First-principles data

At the PBEsol level, ScYSi2O7 [C2] (+3.6% biaxial strain in the (001) plane, other dimensions held) shows a lowest optical phonon at the zone centre (negative if imaginary) of 114.1 cm⁻¹, a mean electronic relative permittivity of 3.472 and a long-wavelength refractive index (mean over directions) of 1.863.
At the PET-MAD-S 1.6+D3(BJ) (machine-learned potential) level, Mo4SSe7 [P3m1] (+1% biaxial strain in the (0001) plane) shows a volume of 20.6 Å³ per atom.
At the r2SCAN level, MoW2S6O3 [Cmmm] (at 2 GPa) shows a density of states within about 0.4 eV of the Fermi level of 0.248 states/eV per atom.
According to PBEsol, HfO2 [P42/nmc] (+1.6% biaxial strain in the (001) plane) has a static permittivity of 163.0. Measurements on unstrained HfO2 (phase not stated) find a static permittivity of 25 (298 K).
At the LDA level, ordered Sc0.4In0.4Ga0.2N [R3m] shows a lowest optical phonon at the zone centre (negative if imaginary) of 79.72 cm⁻¹.
At the PBE level, IrFe [R-3m] (+3% biaxial strain in the (0001) plane, other dimensions held) (remark: doubtful: the average over energy may be far from the value at the Fermi level itself, and can even change the other way) shows a density of states within about 0.4 eV of the Fermi level of 0.920 states/eV per atom.
At the PBE level, tetragonal Ni2BaAs2 [I4/mmm] (+2.4% uniaxial strain along [110]) shows a density of states within about 0.2 eV of the Fermi level of 0.731 states/eV per atom.
According to PET-MAD-S 1.6 (machine-learned potential), Cd3PbSe2Te2 [R3m] has a volume of 27.1 Å³ per atom.
At the PBE+U level, Cr2VSr3O9 [P63/mmc] shows a net moment of 0.00 μB per atom.
At the PBEsol level, AlFeBi2O6 [R3] (remark: not the ground state) shows a lattice constant a of 5.474 Å, a lattice constant c of 13.56 Å, a density of 8.451 g/cm³, a mean distance to the nearest neighbour of 1.996 Å, a shortest distance from O to its first shell of neighbours of 1.884 Å and a longest distance from O to its first shell of neighbours of 1.973 Å.
At the PET-OMat-S+D3(BJ) (machine-learned potential) level, WSeTe [P-6m2] (+1% biaxial strain in the (0001) plane) shows an energy relative to the unstrained cell of 2.680 meV/atom and a mean in-plane stress, positive in tension of 1.930 GPa.
At the r2SCAN level, MnSr2S3O9 [P-1] shows a net moment of 0.33 μB per atom.